Computed values

KCuH2 [C2/m], neutral Cu vacancy, 32-atom cell by LDA (remark: doubtful) -> net spin moment of the cell 0.296 μB, largest spin moment on one atom 0.084 μB
AuMg₄Rh [P2/m, No. 10] by MVS -> density of states within about 0.4 eV of the Fermi level 0.376 states/eV per atom